DFT results

| Crystal | Space group | System | Functional | Remark | Result |
|---|---|---|---|---|---|
| HfO2 | Pca21 | F on O's site next to F on O's site, charge -1, spin 1/2, on the O site with 3 Hf at a mean 2.10 Å and the O site with 4 Hf at a mean 2.18 Å, about C1 symmetry, nucleus: F with 3 Hf at 2.12 to 2.30 Å, 1 F at 2.24 Å and 2 O at 2.32 to 2.43 Å, part of the defect, 3.28 Å from the atom with the most spin | r2SCAN on HSE06 geometries | this charge is never the stable one; the electron may be partly the host's own; in a test radical the isotropic part was over 25% off the all-electron value | isotropic ¹⁹F hyperfine coupling a 68.4 MHz; axial ¹⁹F hyperfine coupling b (A∥ = a + 2b) 10.9 MHz |
| hexagonal GeO₂ | - | Y–F defect pair (Y_Ge–F_O), charge +1, spin 1/2, about C1 symmetry, nucleus: F with 1 Ge at 1.82 Å and 1 Y at 2.19 Å, part of the defect, 2.94 Å from the atom with the most spin | HSE06 | in a test radical the isotropic part was over 25% off the all-electron value | isotropic ¹⁹F hyperfine coupling a -4.28 MHz; axial ¹⁹F hyperfine coupling b (A∥ = a + 2b) 2.17 MHz |
| 4H-SiC | P63mc | F on C's site next to Ge on Si's site, 4H polytype, charge 0, spin 1/2, on the hexagonal site of Si and the quasi-cubic site of C, about C1 symmetry, nucleus: F with 1 Si at 1.65 Å, part of the defect, 2.27 Å from the atom with the most spin | HSE06 | in a test radical the isotropic part was over 25% off the all-electron value | isotropic ¹⁹F hyperfine coupling a 152 MHz; axial ¹⁹F hyperfine coupling b (A∥ = a + 2b) 14.9 MHz |
| HfZrO4 | Pc | F on O's site next to Ga on Hf's site, polar orthorhombic phase, Hf and Zr in alternate (001) planes, charge -1, spin 1/2, on the O site with 2 Hf and 1 Zr at a mean 2.11 Å, about C1 symmetry, nucleus: F with 1 Hf at 2.07 Å and 1 Zr at 2.20 Å, part of the defect, 2.54 Å from the atom with the most spin | DD-PBE0 on HSE06 geometries | this charge is never the stable one | isotropic ¹⁹F hyperfine coupling a 295 MHz; axial ¹⁹F hyperfine coupling b (A∥ = a + 2b) 28.9 MHz; net spin on the atom (in its Voronoi cell) 0.038 electrons |